First-principles data

r²SCAN gives tetragonal CaScPd2 (P4/mmm) a volume of 20 Å³ per atom.
r²SCAN gives orthorhombic TaMo3B2C2 (Amm2) a formation energy of -0.5 eV per atom.
r²SCAN predicts that monoclinic Gd3LuTa12O36 (Cm) has a density of 8.70 g/cm³, an energy above competing phases of 4 meV/atom and a cohesive energy of 7.41 eV/atom.
DD-r²SCANH with spin-orbit coupling predicts that rhombohedral Sr6CaSn(BO3)6 (R-3) has a calculated band gap of 7.8 eV.
r²SCAN predicts that tetragonal Eu3Ag2 (P4/mbm) has a shear modulus of 11 GPa and a Young's modulus of 29 GPa.
r²SCAN predicts that the (10-10) surface of ZnHf4N3 (P63/mmc) has a surface energy of 1.9 J/m².
r²SCAN+rVV10 predicts that monoclinic Pb5Bi4 (C2/m) has a volume of 31 Å³ per atom.
r²SCAN gives Y3SnSe2 (C2/m) a density of 5.73 g/cm³, an energy above competing phases of 14 meV/atom, a cohesive energy of 5.11 eV/atom and a states at Fermi level of 0.29 per eV per atom.
r²SCAN gives orthorhombic CoNi2 (Immm) a largest atomic moment of 2.03 μB, a magnetisation of 1.20 T, a size of the spin polarisation at Fermi level of 64 % and a lead of parallel spins over the best other order of 91 meV per magnetic atom.
r²SCAN gives a (100) slab of tetragonal LiAlO2 (P4_12_12) an ionization energy of 5.7 eV.
r²SCAN+rVV10 gives hexagonal Ti2SiC (P6_3/mmc) a volume of 13 Å³ per atom.
r²SCAN gives a (211) slab of cubic HfAu2Zn (Fm-3m) a work function of 4.3 eV.
r²SCAN+rVV10 predicts that hexagonal Na2ReO3 (P6_3/mcm) has a depth of the self-trapped electron's level of 1.46 eV, an electron self-trapping energy of 0.32 eV and a depth of the level of an electron self-trapped on Re of 1.46 eV.
r²SCAN gives a (201) slab of tetragonal Hf8N5 (P-4m2) (remark: on the first side of (201), next to Hf) a barrier to splitting adsorbed H2O in r2SCAN of 0.20 eV, a transition-state energy for splitting H2O in r2SCAN of -1.245 eV and an energy of H2O's fragments side by side in r2SCAN of -4.03 eV.
HSE06+D3 predicts that hexagonal ordered GaSe0.75S0.25 (P-6m2) has a calculated least direct gap of 1.91 eV, a calculated band gap with spin-orbit coupling of 1.82 eV, a density of 4.97 g/cm³ and an energy above competing phases of 4 meV/atom.
r²SCAN predicts that hexagonal TiNiOs (P6_3/mmc) has a formation energy of -0.5 eV per atom.